Simulation summary

Q: What does rVV10 give for LaHg₂ (P6/mmm) (remark: doubtful)?
A: The mean Fermi velocity is 5.041 10⁵ m/s.

Task: estimate the PBEsol result for Mn₂FeCo (P4/mmm) (+1% uniaxial strain along [001]).
Answer: mean Fermi velocity 2.444 10⁵ m/s, spin polarisation near the Fermi level 75.18 %, largest spin moment on one atom 2.318 μB, energy relative to the unstrained cell 0.577 meV/atom and uniaxial stress, positive in tension 1.562 GPa

Task: estimate the PBEsol result for L11 NiCu (-2.4% uniaxial strain along [1-100]).
Answer: mean Fermi velocity 3.552 10⁵ m/s, energy relative to the unstrained cell 4.704 meV/atom and uniaxial stress, positive in tension -5.502 GPa

Task: estimate the r2SCAN result for hexagonal close-packed La (+0.8% biaxial strain in the (0001) plane) (remark: doubtful).
Answer: mean Fermi velocity 3.513 10⁵ m/s

Q: What does PBE give for Cu3Au-type PdCu₃ (remark: doubtful)?
A: The mean Fermi velocity is 6.267 10⁵ m/s.

Q: What does PBEsol give for SiPb (Pm3̄m) (remark: doubtful)?
A: The mean Fermi velocity is 12.52 10⁵ m/s and the energy relative to the I-4m2 structure is 21.34 meV/atom.

Task: estimate the PBE+D3(BJ) result for SnIn (C2/m) (on the lattice of AgIn) (remark: doubtful).
Answer: mean Fermi velocity 14.55 10⁵ m/s

Task: estimate the LDA result for SiSn (R3̄m) (remark: doubtful).
Answer: mean Fermi velocity 4.848 10⁵ m/s

Task: estimate the LAK result for CoNiGeSi (Pmm2) (-1% biaxial strain in the (100) plane).
Answer: mean Fermi velocity 3.085 10⁵ m/s

Task: estimate the PBE result for Ni₂NH (P4̄m2) (at 16 GPa).
Answer: mean Fermi velocity 1.830 10⁵ m/s

Q: What does r2SCAN give for AlIn (P4/mmm) (+4.5% uniaxial strain along [001]) (remark: doubtful)?
A: The mean Fermi velocity is 14.78 10⁵ m/s and the energy relative to the unstrained cell is 8.067 meV/atom.

Task: estimate the vdW-DF result for AlCu₃ (Pmm2) (remark: doubtful).
Answer: mean Fermi velocity 9.508 10⁵ m/s